DFT results

* Zn grain-boundary diffusion in bcc Mo, Σ9 (114)/[1-10] symmetric tilt boundary: r2SCAN meta-GGA (remark: this method missed its lab check) segregation energy from the energetically most favorable site in bulk molybdenum (negative if exothermic) -0.73 eV